When Al(C2H5)3Cl on the mixed aluminum/ruthenium-terminated RuAl (110) surface is calculated with rev-vdW-DF2 (remark: a bond is so stretched that an adsorbate may be little more than its pieces; some starts fell apart, so it may be short-lived), the shortest Al–Ru bond length between adsorbate and surface is 2.59 angstrom, the shortest adsorbate-surface Al-Al bond length is 2.95 angstrom, the shortest C–Ru bond length between adsorbate and surface is 2.25 angstrom, the shortest H–Ru bond length between adsorbate and surface is 1.84 angstrom, the shortest Cl–Ru bond length between adsorbate and surface is 2.47 angstrom and the shortest Cl–Al bond length between adsorbate and surface is 2.69 angstrom.